Simulation summary

According to LDA (VWN), Ta2VC3 (Immm) has an average DOS within approximately ±0.2 eV of the Fermi level of 0.430 states/eV per atom. At the DFT-PBE level, C40 moly disilicide ((0001)-plane biaxial strain: +1%) shows a strain energy per atom of 3.201 meV atom⁻¹ and a mean in-plane stress σ_∥ (positive = tensile) of 3.811 GPa. At the MACE-MPA-0 (machine-learned potential) level, monoclinic ordered W₀.₅Mo₀.₅Si₂ (C2/m, monoclinic) ((001)-plane biaxial strain: +2.25%) shows a strain energy per atom of 23.26 meV atom⁻¹ and a mean in-plane stress σ_∥ (positive = tensile) of 11.83 GPa. According to GFN1-xTB (tight binding), tetragonal ordered InP₀.₅As₀.₅ (P4̄m2, tetragonal) ((001)-plane biaxial strain: -0.5%) has a V/N of 27.1 Å³/atom. According to MACE-MPA-0 (machine-learned potential), rhombohedral RuAgOS (R3m, rhombohedral) (remark: without LO-TO splitting) has a maximum zone-center phonon frequency (no LO-TO splitting) of 305 cm-1. According to MS2, tetragonal SnTi₂SrS₆ (P4/mmm, tetragonal) has an average DOS within approximately ±0.2 eV of the Fermi level of 0.199 states/eV per atom. At the DFT-PBE level, L12 NiPt₃ (Pm3̄m, cubic) (remark: doubtful) shows a spin polarization near the Fermi level of -39.24 %. At the CHGNet 0.3.0 (machine-learned potential) level, epsilon-iron monosilicide (uniaxial [001] strain of +2.4%, laterally clamped) shows a strain energy per atom of 2.211 meV atom⁻¹ and a σ_uniaxial (tensile > 0) of 2.807 GPa. At the DFT-PBE level, trigonal AlGaYN₃ (P3m1, trigonal) (remark: without LO-TO splitting) shows a maximum zone-center phonon frequency (no LO-TO splitting) of 643 cm-1. At the DFT (LDA) level, TaSF2 (P4/mmm) (+2% biaxial strain in the (001) plane) shows a V/N of 19.3 Å³/atom. According to DFT-r2SCAN, monoclinic V₂AuAg₃O₆ (Pc, monoclinic) has a total magnetic moment per atom of 0.17 μB per atom. According to DFT-PBE, orthorhombic ordered Sn₀.₇₅Ge₀.₂₅O₂ (Cmmm, orthorhombic) (uniaxial [010] strain of +2%, laterally clamped) has a directionally averaged hole effective mass (harmonic mean) of 1.593 mₑ. According to DFT-PBEsol, LiAgFeNi3O8 (R3m) has an average DOS within approximately ±0.4 eV of the Fermi level of 0.487 states/eV per atom, a spin polarization near the Fermi level of -60.32 % and a maximum atom-resolved spin moment of 1.361 Bohr magnetons. At the r²SCAN+rVV10 level, trigonal ordered W₀.₂₅Mo₀.₇₅Se₀.₅Te₁.₅ (P3m1, trigonal) ((0001)-plane biaxial strain: -2.4%) shows a strain component in the direction normal to (0001) of 1.233 %. At the DFT-PBE level, tetragonal CrZrN₂ (P4/mmm, tetragonal) shows a total magnetic moment per atom of 0.71 μB per atom. At the DFT-r2SCAN level, rhombohedral ordered MgSn₀.₅Si₀.₅O₃ (R3, rhombohedral) (ε_[0001] = +2.4%, uniaxial) shows a V/N of 10.1 Å³/atom.